crystal; space group; system; theory; remark; modal kinetic energy fraction (one C at 1.42 Å from the defect C); proportion of the vibrational mode's kinetic energy carried by one atom of the defect's carbon pair; kinetic energy distribution (KED) fraction for one silicon atom 1.71 Å from the defect's carbon; mode kinetic energy fraction on the second of the defect's two C atoms; kinetic energy distribution (KED) fraction for one silicon atom 1.75 Å from the defect's carbon
4H-SiC; P63mc; interstitial C next to interstitial C, 4H polytype, charge 0, Cs symmetry, local vibrational mode: the 6th highest of 7; DFT (r2SCAN); may lie within the host's longitudinal optical band; 0.34; 0.17; 0.12; 0.08; 0.03